crystal  symmetry  functional  formation energy per atom [eV per atom]
Na5UO5  C2/m  r2SCAN+U  -2.35
Pa2S3  Pnma  DFT (r2SCAN)  -1.90
Hf3Ni  Cmcm  DFT (r2SCAN)  -0.23
CsRb4H5  Immm  r2SCAN+rVV10  -0.28
CaZrSb2  R3m  r2SCAN+rVV10  -0.93
Mg(VO)2(PO4)2  C2  r2SCAN+U  -2.58
Fe3OF7  Cc  r2SCAN+U  -2.35
Sc3Ga2Al  Cmmm  DFT (r2SCAN)  -0.57
CoPtTe4  P2/m  r2SCAN+rVV10  -0.31
KLa(SO4)2·H2O  P3_221  DFT (r2SCAN)  -2.03
CuSbSe  Pnma  DFT (r2SCAN)  -0.17
Co3Ir2Pt2  C2/m  DFT (r2SCAN)  -0.02
BaLa2Mn3O9  P-3c1  r2SCAN+U  -2.86
LaYAg2Sb4  P4mm  r2SCAN+rVV10  -0.79
Sc3MgCo8  R3m  DFT (r2SCAN)  -0.22
iron monogermanide  Pnma  DFT (r2SCAN)  0.06